Bi3InS6 (space group P21/m) by r2SCAN+rVV10 → formation enthalpy -0.49 eV per atom
ZnGeAsP (space group I212121) by r2SCAN meta-GGA → formation enthalpy -0.25 eV per atom
Al4C2SeS (space group I-4, no. 82) by HSE06 hybrid DFT → formation enthalpy -0.59 eV per atom
Hf2SiAsTe2 (space group P-4m2, no. 115) by r2SCAN+D4 → formation enthalpy -0.84 eV per atom
hexagonal Pd2Ge (space group P-62m) by r2SCAN meta-GGA → formation enthalpy -0.52 eV per atom
CdSnAsP (space group Cc) by r2SCAN+rVV10 → formation enthalpy -0.17 eV per atom
Hg8Cd7VTe8S8 (space group P1, no. 1) by r2SCAN+rVV10 → formation enthalpy -0.38 eV per atom
MgGeSb2 (space group I-42d, no. 122) by r2SCAN+rVV10 → formation enthalpy -0.11 eV per atom
MgB2C2 (space group Pnnm, no. 58) by HSE06 hybrid DFT → formation enthalpy -0.17 eV per atom
La3CuGe3 (space group Imm2, no. 44) by r2SCAN meta-GGA → formation enthalpy -0.83 eV per atom
MnNi4Zn3 (space group R-3m, no. 166) by r2SCAN meta-GGA → formation enthalpy -0.25 eV per atom
Ti4TaAl3 (space group P4/mmm, no. 123) by r2SCAN meta-GGA → formation enthalpy -0.34 eV per atom
Ag12Al11SbSe12S12 (space group P1, no. 1) by r2SCANh → formation enthalpy -0.80 eV per atom
Tl3Cu3Ta2S8 (space group C2, no. 5) by r2SCAN meta-GGA → formation enthalpy -0.79 eV per atom
In24As7PO56 (space group C2, no. 5) by r2SCAN meta-GGA → formation enthalpy -1.71 eV per atom
Mn3Ni12Cu (space group P4/mmm, no. 123) by r2SCAN meta-GGA → formation enthalpy -0.13 eV per atom